DFT results

We ran ωB97M-V//r2SCAN+rVV10 on the ligand transfer F* + SiHCl(CH3)2 → H* + SiFCl(CH3)2, which hands H to a top Li atom (originally bonded to 5 F) on LiF(100) surface (1.18 nm² slab cell) (remark: not checked against measurements; a surface atom is also pulled from its site; the product has a lower form) and found that its E_rxn, isolated reactants to isolated products is 3.11 eV and its desorption energy of the gaseous reaction product is 0.79 eV. We ran r2SCAN+rVV10//rev-vdW-DF2 on the dissociation step *Rh(CH3)(PF3)2 → *Rh(PF3)2 + *CH3 on the (100) facet of Rh (remark: this method puts whole depositions too far uphill; a bond is so stretched that an adsorbate may be little more than its pieces; a ligand is bound by another atom than usual) and found that its energy of reaction with all species adsorbed separately is -0.24 eV. We ran r2SCAN+rVV10 on the reaction H2O(g) + C2H5* → OH* + C2H6(g) (exchange with a surface group; the molecule's H atom bonds to the surface group's C atom, and the rest of the molecule stays on the surface) at a surface Ga atom on otherwise clean GaN(10-10) (a neighbouring N bears H, 1.32 nm² cell) (remark: not checked against measurements) and found that its energy of reaction between isolated reactants and isolated products is -0.76 eV. When dissociation of adsorbed AlHF2 into AlF2* and H* on Al-terminated NiAl(100) is calculated with r2SCAN+rVV10//rev-vdW-DF2 (remark: this method puts whole depositions too far uphill), the energy of reaction with all species adsorbed separately is 0.10 eV. When H loss from Si2H6* to give SiH3SiH2* and H* on the Si-terminated (112) facet of tetragonal-phase MoSi2 already carrying 6.5 Br adatoms per nm² (slab cell with a surface area of 1.24 nm²) is calculated with optB88-vdW//rev-vdW-DF2 (remark: not checked against measurements; the surface itself rearranges; the layer rearranges into a higher form than its reference, and a lower one may exist; the layer has a lower arrangement that the search missed), the energy of reaction with all species adsorbed separately is 0.04 eV. We ran RPBE//r2SCAN+rVV10 on the reaction OH* + H2S → SH* + H2O (surface group's replacement) on hydroxylated bixbyite In2O3(111), with 3.4 bridging OH per nm² (1.78 nm² cell) (remark: not checked against measurements; the product isn't quite the equation's) and found that its energy of reaction between isolated reactants and isolated products is -0.45 eV, its reaction energy excluding product desorption (separated reactants to adsorbed products) is -0.29 eV and its energy cost of desorbing the gaseous product from the surface is -0.16 eV. We ran RPBE//rev-vdW-DF2 on the reaction AlH(acac)* → AlH* + acac* on Al-terminated Ni2Al3(10-11) (acac: acetylacetonate) (remark: this method puts whole depositions too far uphill) and found that its energy of reaction with all species adsorbed separately is 0.14 eV. We ran r2SCAN+rVV10 on the reaction Ru(EtCp)2 → Ru(EtCp)* + EtCp* (dissociative adsorption) on bare Ru(0001) (1.01 nm² cell) (remark: not checked against measurements) and found that its reaction energy from separated reactants to product is -3.74 eV and its ΔE_rxn from the separated reactants to the product, at the most favourable site found is -3.94 eV. We ran r2SCAN+rVV10//rev-vdW-DF2 on the dissociation step *CCHCHCHC → *CHCHC + *CHC on the (100) facet of Ir (remark: not checked against measurements) and found that its energy of reaction with all species adsorbed separately is -0.09 eV. We ran RPBE//r2SCAN+rVV10 on the reaction O-Ga(NMe2)2* + NH3 → O-Ga(NH2)(NMe2)* + HNMe2 (co-reactant's ligand exchange; following O-H* + Ga(NMe2)3 → O-Ga(NMe2)2* + HNMe2; the grafted Ga is bonded to one O and one OH of the surface) on α-cristobalite SiO2(101) with a single-silanol surface concentration of 4.9 × 10¹⁴ cm⁻² (A_cell = 1.63 nm²) (remark: not checked against measurements) and found that its E(separated products) − E(separated reactants) is -0.02 eV, its net energy change from isolated reactants to isolated products at the most favorable site examined is -0.25 eV, its energy change on going from infinitely separated reactants to surface-bound products, before any desorb is -0.63 eV and its ΔE for desorption of the volatile product is 0.61 eV. We ran RPBE//rev-vdW-DF2 on the reaction Ru(acac)2(CO)2* + H* → Ru(acac)(CO)2* + Hacac* on Al/Ru-terminated RuAl(110) (Hacac: acetylacetone (enol), acac: acetylacetonate) (remark: this method puts whole depositions too far uphill) and found that its energy of reaction with all species adsorbed separately is -0.65 eV. When the reaction AsHC(CH3)3* → AsH2* + CH2C(CH3)2(g) (β-hydride elimination; the group's β H atom goes to the As atom that bore the alkyl) at the two atoms of one dimer (Si-AsHC(CH3)3 and Si-H) on otherwise H-covered Si(001)-2×1 (2.36 nm² cell) is calculated with HSE06-D3(BJ)//r2SCAN+rVV10 with a ωB97M-V cluster correction (remark: not checked against measurements), the reaction energy including product desorption is 1.13 eV, the reaction energy to the adsorbed products, before desorption is 0.89 eV and the energy cost of desorbing the gaseous product from the surface is 0.24 eV.